* Zn10S2TeSe7 (P1), two dopants in close proximity: hybrid DFT (HSE06) (remark: doubtful: the cell, or its vacuum, may be too small for this result) interaction energy of the pair (negative for attraction) -0.006 eV
* PtGaSi, (101) film, about 10 Å thick (on the ordered crystal's own axes), with Sn for the outermost Ga: DFT-PBEsol work function 4.45 eV
* ScNiAlN (P4/nmm), (100) face, 6.6 Å slab: DFT (r2SCAN) density of states within about 0.2 eV of the Fermi level 0.474 states/eV per atom
* Rb2InBiBr4Cl2 (P1): DFT-PBEsol electron effective mass 0.28 electron masses
* In3Ga2Te5 (C2/m), (100) face, 10.9 Å slab: MACE-MPA-0 (machine-learned potential) surface energy 0.25 J/m²
* In2Ga2BAs5 (I-4m2), (100) face, 5.9 Å slab: DFT (r2SCAN) (remark: doubtful) work function 4.85 eV
* Pt5Al (P4/mmm), (101) face, 10.8 Å slab: rev-vdW-DF2 work function 5.53 eV
* InAl2N3 (Imm2), (010) face, 14.6 Å slab: HISS (remark: doubtful: it includes the strain energy of another functional's geometry) surface energy 2.39 J/m²
* Hg3ZnTe4 (I-42m), (100) surface, 16.0 Å film: hybrid DFT (HSE06) ionization energy 5.52 eV
* ZrCu2Ga (P63/mmc), (10-10) face, 3.6 Å slab: DFT (LDA) density of states within about 0.2 eV of the Fermi level 0.939 states/eV per atom
* CrAl8 (I4/mmm): hybrid DFT (HSE06) computed band gap 0.00 eV
* LaRhSn2 (Cmcm), (001) surface, 9.2 Å film: rev-vdW-DF2 density of states within about 0.2 eV of the Fermi level 0.705 states/eV per atom
* W2Mo3S2Se8, two-dimensional (2D) nanosheet: HISS computed widest gap near the Fermi level 2.062 eV, computed gap between filled and empty levels 2.062 eV
* AgCuAl2Te4 (I-42m): DFT (r2SCAN) lattice constant a 6.097 Å, lattice constant c 12.46 Å
* Sc2CuGa2 (P4/mbm), neutral Sc-on-Ga antisite, 30-atom cell, from the pure elements: BEEF-vdW (remark: doubtful: it includes the strain energy of another functional's geometry) formation energy 1.72 eV
* WSTe (R3m), two-dimensional (2D) nanosheet, number of layers: 1: r2SCAN+rVV10+SOC (remark: doubtful) electron effective mass 0.85 electron masses
* Cd3Hg2Se5 (R3m): Stillinger-Weber (force field) volume 27.9 Å³ per atom
* Ta2Ru (Cmcm), neutral vacancy on the Ta sublattice (VTa) (next to 4 Ru and 10 Ta), Ru-rich limit, 36-atom supercell: r2SCAN+SOC (remark: doubtful: it includes the strain energy of another functional's geometry) formation energy 2.11 eV
* Zn2Hg2S3Se (Pm): DFT-PBEsol mean distance from Zn to its 4 nearest neighbours 2.355 Å
* CaPb4S5 (Immm): HSEsol computed band gap 1.24 eV
* MgPb2Sn2S5 (R3m), (11-20) face, 4.0 Å slab: DFT (LDA) computed band gap 1.73 eV
* Sc6Cu5Zn (Cmmm), (010) surface, 13.7 Å film: r2SCAN+D3(BJ) (remark: doubtful: it includes the strain energy of another functional's geometry) surface energy 1.70 J/m²
* Fr2MoOCl5 (I4mm), (100) face, 10.9 Å slab: hybrid DFT (HSE06) ionization energy 6.67 eV
* RhTeCl, two-dimensional (2D) nanosheet: hybrid DFT (HSE06) computed widest gap near the Fermi level 2.294 eV, computed gap between filled and empty levels 2.294 eV